Simulation summary

ordered Hf0.5Zr0.5O2 in Pc, complex formed by Al replacing Zr and W replacing Hf (Al_{Zr}–W_{Hf}), polar orthorhombic phase, Hf and Zr in alternate (001) planes, charge +2, spin 1/2, about C1 symmetry, nucleus: Zr with 7 O at 2.05 to 2.53 Å, 2.53 Å from the atom with the most spin by DD-PBE0 on HSE06 geometries → CQ(⁹¹Zr) -38.4 MHz, site spin magnetisation (Voronoi-cell integration) -0.004 electrons
monoclinic ZrO2, complex formed by Ga replacing Zr and a vacancy on the O sublattice (Ga_{Zr}–V_{O}), charge +2, spin 1/2, on the O site with 3 Zr at a mean 2.09 Å, about C1 symmetry, nucleus: Zr with 6 O at 2.02 to 2.20 Å, 2.18 Å from the atom with the most spin by HSE06 → CQ(⁹¹Zr) -76.4 MHz, asymmetry parameter η 0.26, site spin magnetisation (Voronoi-cell integration) -0.017 electrons, atomic s spin population ρs (PAW sphere) -0.003 electrons, PAW-sphere p spin population of the atom -0.001 electrons, integrated d spin density inside the atomic PAW sphere -0.012 electrons